First-principles data

We ran GGA-PBE on neutral antisite Si on the C sublattice in Si3CGe2 (P3m1) (24-atom supercell) and found that its near-Fermi-level density of states (DOS, window half-width ≈ 0.4 eV) is 0.113 states/eV per atom.

When a C-for-N substitution (site 1 of 3) in hafnium zirconium titanium nitride (HfZrTiN3) (Imm2) (16.7% C-doped) is calculated with AM05, the near-Fermi-level density of states (DOS, window half-width ≈ 0.4 eV) is 0.331 states/eV per atom.

We ran GGA-PBEsol on ordered Co2As0.75P0.25 (Pm) (remark: doubtful) and found that its near-Fermi-level density of states (DOS, window half-width ≈ 0.4 eV) is 0.943 states/eV per atom and its spin polarisation of the electronic states near the Fermi level is -16.25 %.

We ran r2SCAN+rVV10 on titanium tin selenide (TiSn2Se6) (R-3) and found that its near-Fermi-level density of states (DOS, window half-width ≈ 0.4 eV) is 0.363 states/eV per atom.

When sodium aluminum silicide (NaAlSi) (P4/nmm) is calculated with r²SCAN, the near-Fermi-level density of states (DOS, window half-width ≈ 0.4 eV) is 0.109 states/eV per atom.

We ran GGA-PBEsol on a neutral Ni-site vacancy in cobalt nickel silicide (Co2NiSi6) (C2/m) (36-atom supercell) and found that its near-Fermi-level density of states (DOS, window half-width ≈ 0.4 eV) is 0.273 states/eV per atom.

We ran revTPSS on Si6CGe5 (P3m1) and found that its near-Fermi-level density of states (DOS, window half-width ≈ 0.4 eV) is 0.084 states/eV per atom.

We ran GGA-PBE on ordered PtNiGe0.5Si1.5 (Pm) and found that its near-Fermi-level density of states (DOS, window half-width ≈ 0.4 eV) is 0.261 states/eV per atom.

We ran GGA-PBEsol on an In-for-Al substitution in Pt-Cu-Al compound PtCuAl4 (I422) (25% In-doped) and found that its near-Fermi-level density of states (DOS, window half-width ≈ 0.4 eV) is 0.379 states/eV per atom.

When TaMoTe4 (P-6m2) is calculated with vdW-DF-C09, the near-Fermi-level density of states (DOS, window half-width ≈ 0.4 eV) is 0.434 states/eV per atom.

We ran GGA-PBE on Pt substituting for Co in ScCo2Si2 (I4/mmm) (1 in 10) and found that its near-Fermi-level density of states (DOS, window half-width ≈ 0.4 eV) is 0.539 states/eV per atom.

We ran GGA-PBE on As substituting for S (site 1 of 4) in NaLiMn2S4 (Pmm2) (6.25% As) (remark: not the ground state; doubtful) and found that its near-Fermi-level density of states (DOS, window half-width ≈ 0.4 eV) is 0.332 states/eV per atom and its spin polarisation of the electronic states near the Fermi level is 33.82 %.

When a neutral Mg vacancy in LiMg2Pt (Fm-3m) (32-atom cell) is calculated with r²SCAN, the near-Fermi-level density of states (DOS, window half-width ≈ 0.4 eV) is 0.332 states/eV per atom.

When cobalt nickel silicide (Co3Ni2Si10) (C2/m) is calculated with GGA-PBE, the near-Fermi-level density of states (DOS, window half-width ≈ 0.4 eV) is 0.210 states/eV per atom.

When Ca3NbO4 (Pm-3m) is calculated with GGA-PBE (remark: doubtful), the near-Fermi-level density of states (DOS, window half-width ≈ 0.4 eV) is 0.390 states/eV per atom.

We ran r²SCAN on ordered Ge0.5SiSn0.5C (I-4m2) and found that its near-Fermi-level density of states (DOS, window half-width ≈ 0.4 eV) is 0.105 states/eV per atom.

We ran r2SCAN+rVV10 on In substituting for Nb in NbMoS2Se2 (P-6m2) (1 in 4) and found that its near-Fermi-level density of states (DOS, window half-width ≈ 0.4 eV) is 0.273 states/eV per atom.

When N substituting for H in Li4RhH4 (I4/m) (1 in 16) is calculated with GGA-PBEsol, the near-Fermi-level density of states (DOS, window half-width ≈ 0.4 eV) is 0.135 states/eV per atom.

We ran LAK on a Zn-for-Ge substitution (next to 1 Ge, 4 Si and 5 W) in ordered W0.75Mo0.25Ge0.75Si1.25 (Cm) (16.7% Zn-doped) and found that its near-Fermi-level density of states (DOS, window half-width ≈ 0.4 eV) is 0.235 states/eV per atom.

When cobalt nickel fluoride (CoNiF4) (Cmmm) is calculated with LDA, the near-Fermi-level density of states (DOS, window half-width ≈ 0.4 eV) is 0.841 states/eV per atom, the spin polarisation of the electronic states near the Fermi level is -53.88 % and the maximum site-projected spin moment is 2.541 μB.

We ran LDA on a Cl-for-S substitution (site 2 of 3) in ordered Zr0.5Ti0.5S1.5Se0.5 (P3m1) (substitution level 1/12) and found that its near-Fermi-level density of states (DOS, window half-width ≈ 0.4 eV) is 0.358 states/eV per atom.

We ran MS2 on neutral antisite Al on the Si sublattice in strontium aluminum silicide (SrAlSi) (P-6m2) (24-atom supercell) and found that its near-Fermi-level density of states (DOS, window half-width ≈ 0.4 eV) is 0.370 states/eV per atom.

When a N-for-S substitution (site 4 of 4) in niobium molybdenum sulfide (NbMo3S8) (Imm2) (3.12% N-doped) is calculated with LDA (remark: doubtful: the average over energy may be far from the value at the Fermi level itself, and can even change the other way), the near-Fermi-level density of states (DOS, window half-width ≈ 0.4 eV) is 0.246 states/eV per atom.

When the Al-Cu compound Al2Cu (P-3m1) (biaxially strained by +2% in the (0001) plane ({111} in cubic notation)) is calculated with r²SCAN (remark: doubtful), the near-Fermi-level density of states (DOS, window half-width ≈ 0.4 eV) is 0.276 states/eV per atom.

When a Hf-for-Ti substitution in ordered Zr0.5Ti0.5N (P-6m2) (11.1% Hf-doped) is calculated with GGA-PBEsol, the near-Fermi-level density of states (DOS, window half-width ≈ 0.4 eV) is 0.295 states/eV per atom.

When ordered Ni2Ge0.5Si0.5 (Pmn21) is calculated with GGA-PBE, the near-Fermi-level density of states (DOS, window half-width ≈ 0.4 eV) is 0.437 states/eV per atom.

We ran GGA-PBEsol on an As-for-C substitution (next to 3 Si and 1 Ta) in TaSiC2 (R3m) (substitution level 1/14) and found that its near-Fermi-level density of states (DOS, window half-width ≈ 0.4 eV) is 0.316 states/eV per atom.

We ran WC on a Hf-for-Nb substitution in niobium molybdenum boride (NbMoB4) (P6/mmm) (substitution level 1/4) and found that its near-Fermi-level density of states (DOS, window half-width ≈ 0.4 eV) is 0.373 states/eV per atom.

We ran LDA on a neutral C-site vacancy in Ti3C2Si MAX phase (48-atom supercell) and found that its near-Fermi-level density of states (DOS, window half-width ≈ 0.4 eV) is 0.345 states/eV per atom.

When SnSi4C3Ge2 (R3m) is calculated with r²SCAN, the near-Fermi-level density of states (DOS, window half-width ≈ 0.4 eV) is 0.106 states/eV per atom.

When Cu (Fm-3m) is calculated with GGA-PBEsol, the near-Fermi-level density of states (DOS, window half-width ≈ 0.4 eV) is 0.329 states/eV per atom, the polarization-averaged intraband plasma energy is 9.062 eV and the ⟨ρλ⟩ (orientational average) is 6.575 10⁻¹⁶ Ω m². Experiment gives it a plasma energy of 8.7 eV (Drude fit with constant interband permittivity).

We ran LDA on As substituting for S in WMo3STe7 (Pm) (1 in 4) and found that its near-Fermi-level density of states (DOS, window half-width ≈ 0.4 eV) is 0.345 states/eV per atom.